DFT results

crystal	system	functional	remark	areal density of O(film)–Ni(electrode) contacts [per nm²]	shortest O(film)–Ni(electrode) distance [Å]	average O(film)–Ni(electrode) contact distance [Å]	areal density of Hf(film)–Ni(electrode) contacts [per nm²]	shortest Hf(film)–Ni(electrode) distance [Å]	average Hf(film)–Ni(electrode) contact distance [Å]
short-circuited Ni/o-Hf₀.₅Zr₀.₅O₂/Ni heterostructure (polar Pca2_1 phase, all layers (001)-oriented)	6 cation planes thick, ordered alloy, fcc Ni strained to fit the film, abrupt single-domain model, polarization counted from cubic fluorite, at the interface that the polarization points away from	r2SCAN+rVV10	not checked against measurements	15.1	1.87	1.96	9.5	2.75	3.16